- CuInSeS in I2₁2₁2₁, #24, (012) facet: r2SCAN+rVV10 surface formation energy 0.64 J m⁻²